DFT results

Crystal, Symmetry, Functional, D(E) averaged from about 0.4 eV below to about 0.4 eV above E_F [states/eV per atom]
Y2IrNi3Ga4, "C222, orthorhombic", DFT-r2SCAN, 0.578